Computed values

CsTlIn2I4 (space group P2/m), neutral In vacancy (site 1 of 2), 32-atom cell, from the pure elements
functional: PBEsol
formation energy: 0.75 eV

RuCo₃Ni₃ (space group R3m)
functional: r2SCAN
remark: doubtful
volume: 11.3 Å³/atom

RhGa₄(110) surface (space group P-42₁c), 10.5 Å film
functional: PBEsol
density of states within about 0.2 eV of the Fermi level: 0.330 states/eV per atom

LaPd₆Bi (space group P4/mmm), Au incorporated on the Pd sublattice (Au_Pd) (next to 4 La and 8 Pd), 1 in 24
functional: vdW-DF3-opt2
density of states within about 0.4 eV of the Fermi level: 0.364 states/eV per atom